compound  symmetry  system  method  shortest W–P bond length, q = +2 [Å]  off-center distance of the W dopant, charge state +2 [Å]  shortest W–P bond length, q = 0 [Å]  off-center distance of the W dopant, charge state 0 [Å]  shortest W–P bond length, q = -1 [Å]  off-center distance of the W dopant, charge state -1 [Å]
GaAl3P4  P-43m, #215  W incorporated on the Al sublattice, ordered alloy  HSE  2.33  0.02  2.36  0.01  2.34  0.01